Formula, Space group, Theory, me* [m_0]
tetragonal Mg2GeS4, #121, r²SCAN+rVV10, 0.76